Computed values

When rhombohedral AlGaIn2O6 (#146) (-1.5% uniaxial strain along [11-20]) is calculated with DFT-PBEsol, the V/N is 10.6 Å3/atom.

When orthorhombic Ni7Fe (#65) (+2.4% uniaxial strain along [001]) is calculated with PET-OMat-S (machine-learned potential), the V/N is 11.0 Å3/atom.

We ran DFT-PBEsol on orthorhombic NbTa3O10 (#25) (-1% biaxial strain in the (100) plane) and found that its V/N is 12.1 Å3/atom.

We ran revPBE on tetragonal Ti2BaCaO6 (#123) and found that its V/N is 12.6 Å3/atom.

When ZrW2HfSi4 (Pm) is calculated with AM05, the V/N is 15.4 Å3/atom.

We ran DFT-r2SCAN on In2GaAlAs4 (P-4m2) and found that its V/N is 25.5 Å3/atom.

We ran PET-MAD-S 1.6+D3(BJ) (machine-learned potential) on CsNa2CuTe2 (P4mm) and found that its V/N is 35.5 Å3/atom.

We ran DFT-PBE on trigonal Sn5Ge7 (#143) and found that its V/N is 28.8 Å3/atom.